Computed values

| Compound | Symmetry | experiment | Method | Formation energy [eV per atom] |
|---|---|---|---|---|
| zircon (ZrSiO₄) | - | formation enthalpy -2033.4 kJ/mol (zircon, 298 K) | r²SCAN+rVV10 | -3.48 |
| rhombohedral BiAlO₃ | R3c, #161 | - | HSE06 | -2.08 |
| BiSb₃S₆ | Pmn2₁, #31 | - | r²SCAN+rVV10 | -0.35 |
| 1T-NbTe₂ | P3̄m1, #164 | - | vdW-DF-cx | -0.43 |
| SrLa₂O₄ | Fd3̄m, #227 | - | r2SCAN | -3.41 |
| Hf₂ZnC | Cmcm, #63 | - | r2SCAN | -0.69 |
| pyrochlore Mn₂Sb₂O₇ | - | - | r2SCAN | -1.68 |
| SnO₂ | I4̄2d, #122 | SnO2 (rutile, P42/mnm): formation enthalpy -138.8 kcal/mol | r2SCAN | -1.40 |
| Cr₄Ga₂CN | P3̄m1, #164 | - | r2SCAN | -0.28 |
| Cu₃Zn₂Al | Cmmm, #65 | - | r2SCAN | -0.16 |
| Al₂CTe | I4̄2d, #122 | - | HSE06 | -0.25 |
| Mn8H5 | P-4m2 | - | r2SCAN | -0.04 |
| Fe₇Si | Fm3̄m, #225 | - | r2SCAN | -0.04 |
| TbFe₆Ge₆ | Cmcm, #63 | - | r2SCAN | -0.21 |
| NaCuTe | P4/nmm | - | HSE06+D3 | -0.65 |
| Ba2AsCl | R-3m | - | HSEsol | -1.91 |